At the a learned potential, harmonic, on a structure that the potential relaxed and DFT didn't level, HPC-Bi<sub>2</sub>O<sub>3</sub> shows a lowest Γ-point optical phonon frequency from a machine-learned potential (negative if imaginary) of -87 cm-1, an ω<sub>max</sub>(Γ) (MLIP, no LO-TO splitting) of 552 cm-1, a phonon ω<sub>min</sub> over cell-doubling q (ML potential, < 0 if imaginary) of -77 cm-1, a MLIP minimum phonon frequency ω<sub>min</sub> (negative if imaginary, otherwise 0) of -87 cm-1 and a highest phonon frequency from a machine-learned interatomic potential of 615 cm-1.
At the r2SCAN+U level, layered LiCrO<sub>2</sub> shows a calculated energy gap of 3.45 eV.